Formula	Space group	Theory	Result
monoclinic Ba₈NiPd₂	C2/m, #12	r2SCAN+rVV10	nearest neighbours (Pd–Pd) 2.85 Å; nearest neighbours (Ba–Ni) 2.96 Å; nearest neighbours (Ba–Pd) 3.10 Å
tetragonal CsSrHF₂	P4/mmm, #123	DFT-r2SCAN	nearest neighbours (Sr–F) 2.39 Å; nearest neighbours (Sr–H) 2.40 Å; nearest neighbours (Cs–H) 3.37 Å